[hybrid DFT (HSE06)] α-quartz SiO₂ (space group P3₂21), defect pair of substitutional boron on the silicon site and substitutional carbon on the oxygen site, charge -1, spin 1, about C1 symmetry, nucleus: O with 1 B at 1.47 Å and 1 Si at 1.57 Å, 2.5 Å from the atom with the most spin: ¹⁷O HFC principal value A_ii (lowest in magnitude) = -7.72 MHz, ¹⁷O A-tensor eigenvalue of intermediate magnitude = -8.17 MHz, ¹⁷O principal hyperfine coupling constant (largest in magnitude) = -14.2 MHz, core-polarization contribution to the ¹⁷O isotropic hyperfine coupling constant = 1.57 MHz
[hybrid DFT (HSE06)] monoclinic HfO₂ (space group P2₁/c), substitutional iron on the hafnium site, charge +1, spin 5/2, about C1 symmetry, nucleus: O with 1 Fe at 1.80 Å and 2 Hf at 2.15 to 2.19 Å, 1.8 Å from the atom with the most spin: ¹⁷O HFC principal value A_ii (lowest in magnitude) = 1.27 MHz, ¹⁷O A-tensor eigenvalue of intermediate magnitude = -6.01 MHz, ¹⁷O principal hyperfine coupling constant (largest in magnitude) = -14.8 MHz, core-polarization contribution to the ¹⁷O isotropic hyperfine coupling constant = 3.30 MHz
[hybrid DFT (HSE06)] baddeleyite (ZrO₂), substitutional copper on the zirconium site, charge +1, spin 1, about C1 symmetry, nucleus: O with 1 Cu at 1.80 Å and 2 Zr at 2.10 to 2.23 Å, 2.6 Å from the atom with the most spin (remark: a lower, rearranged state exists): ¹⁷O HFC principal value A_ii (lowest in magnitude) = -0.37 MHz, ¹⁷O A-tensor eigenvalue of intermediate magnitude = 3.10 MHz, ¹⁷O principal hyperfine coupling constant (largest in magnitude) = -10.3 MHz, core-polarization contribution to the ¹⁷O isotropic hyperfine coupling constant = 2.89 MHz
[hybrid DFT (HSE06)] HfZrO4 (space group Pc), interstitial N, polar orthorhombic phase, Hf and Zr in alternate (001) planes, charge 0, spin 1/2, about C1 symmetry, nucleus: O with 1 N at 1.34 Å, 2 Zr at 2.10 to 2.16 Å and 1 Hf at 2.74 Å, 1.34 Å from the atom with the most spin: ¹⁷O HFC principal value A_ii (lowest in magnitude) = 13.1 MHz, ¹⁷O A-tensor eigenvalue of intermediate magnitude = 16.4 MHz, ¹⁷O principal hyperfine coupling constant (largest in magnitude) = -87.0 MHz, core-polarization contribution to the ¹⁷O isotropic hyperfine coupling constant = 27.1 MHz
[hybrid DFT (HSE06)] tetragonal TiSrO₃, substitutional magnesium on the titanium site, charge -1, spin 1/2, about C1 symmetry, nucleus: O with 1 Ti at 1.95 Å, 1 Mg at 2.10 Å and 2 Sr at 2.57 to 2.61 Å, with the most spin (remark: this charge is never the stable one; some of the distortion may be the host's own): ¹⁷O HFC principal value A_ii (lowest in magnitude) = 40.2 MHz, ¹⁷O A-tensor eigenvalue of intermediate magnitude = 41.3 MHz, ¹⁷O principal hyperfine coupling constant (largest in magnitude) = -203 MHz, core-polarization contribution to the ¹⁷O isotropic hyperfine coupling constant = 70.4 MHz
[hybrid DFT (HSE06)] ZnGaInO₄ (space group P2/m), defect pair of substitutional tungsten on the indium site and a gallium vacancy defect, Ga and Zn ordered in rows, charge +2, spin 1, on the In site with 6 O at a mean 2.19 Å, about C1 symmetry, nucleus: O with 1 Ga at 1.88 Å and 1 Zn at 1.98 Å, 3.6 Å from the atom with the most spin: ¹⁷O HFC principal value A_ii (lowest in magnitude) = 38.4 MHz, ¹⁷O A-tensor eigenvalue of intermediate magnitude = 38.8 MHz, ¹⁷O principal hyperfine coupling constant (largest in magnitude) = -147 MHz, core-polarization contribution to the ¹⁷O isotropic hyperfine coupling constant = 53.3 MHz
[hybrid DFT (HSE06)] rutile (TiO₂), substitutional copper on the titanium site, charge +2, spin 5/2, about C1 symmetry, nucleus: O with 1 Cu at 1.97 Å and 2 Ti at 2.13 to 2.16 Å, 1.97 Å from the atom with the most spin, mean of 3 alike (remark: a lower, rearranged state exists): ¹⁷O HFC principal value A_ii (lowest in magnitude) = -3.44 MHz, ¹⁷O A-tensor eigenvalue of intermediate magnitude = 12.9 MHz, ¹⁷O principal hyperfine coupling constant (largest in magnitude) = -66.7 MHz, core-polarization contribution to the ¹⁷O isotropic hyperfine coupling constant = 27.1 MHz
[hybrid DFT (HSE06)] hafnon (HfSiO₄), substitutional aluminum on the silicon site, charge +1, spin 1, about C2 symmetry, nucleus: O with 1 Si at 1.63 Å and 2 Hf at 2.13 to 2.27 Å, 2.77 Å from the atom with the most spin, mean of 2 alike (remark: a lower, rearranged state exists): ¹⁷O HFC principal value A_ii (lowest in magnitude) = 0.51 MHz, ¹⁷O A-tensor eigenvalue of intermediate magnitude = 0.57 MHz, ¹⁷O principal hyperfine coupling constant (largest in magnitude) = -7.04 MHz, core-polarization contribution to the ¹⁷O isotropic hyperfine coupling constant = 1.97 MHz
[hybrid DFT (HSE06)] alpha-Al₂O₃ (space group R-3c), substitutional copper on the aluminum site, charge -1, spin 1/2, about C1 symmetry, nucleus: O with 3 Al at 1.81 to 1.91 Å and 1 Cu at 1.98 Å, 1.98 Å from the atom with the most spin, mean of 2 alike: ¹⁷O HFC principal value A_ii (lowest in magnitude) = -7.10 MHz, ¹⁷O A-tensor eigenvalue of intermediate magnitude = -7.28 MHz, ¹⁷O principal hyperfine coupling constant (largest in magnitude) = -21.2 MHz, core-polarization contribution to the ¹⁷O isotropic hyperfine coupling constant = 2.88 MHz
[hybrid DFT (HSE06)] 4H-SiC (space group P6₃mc), defect pair of an oxygen interstitial and an oxygen interstitial, 4H polytype, charge +1, spin 1/2, about Cs symmetry, nucleus: O with 1 C at 1.42 Å and 1 Si at 1.58 Å, part of the defect, 2.27 Å from the atom with the most spin (remark: this charge is never the stable one): ¹⁷O HFC principal value A_ii (lowest in magnitude) = -50.2 MHz, ¹⁷O A-tensor eigenvalue of intermediate magnitude = -50.7 MHz, ¹⁷O principal hyperfine coupling constant (largest in magnitude) = -65.6 MHz, core-polarization contribution to the ¹⁷O isotropic hyperfine coupling constant = 3.04 MHz
[hybrid DFT (HSE06)] wurtzite ZnO (space group P63mc), In on Zn's site next to a vacancy of Zn, charge +1, spin 1, about Cs symmetry, nucleus: O with 3 Zn at 2.00 to 2.02 Å, with the most spin, mean of 2 alike: ¹⁷O HFC principal value A_ii (lowest in magnitude) = 36.1 MHz, ¹⁷O A-tensor eigenvalue of intermediate magnitude = 36.3 MHz, ¹⁷O principal hyperfine coupling constant (largest in magnitude) = -154 MHz, core-polarization contribution to the ¹⁷O isotropic hyperfine coupling constant = 54.7 MHz
[hybrid DFT (HSE06)] rock salt MgO, interstitial oxygen, charge +1, spin 1/2, about C2h symmetry, nucleus: O with 6 Mg at 2.10 to 2.13 Å, 2.58 Å from the atom with the most spin, mean of 4 alike: ¹⁷O HFC principal value A_ii (lowest in magnitude) = 0.93 MHz, ¹⁷O A-tensor eigenvalue of intermediate magnitude = 0.97 MHz, ¹⁷O principal hyperfine coupling constant (largest in magnitude) = -16.9 MHz, core-polarization contribution to the ¹⁷O isotropic hyperfine coupling constant = 4.81 MHz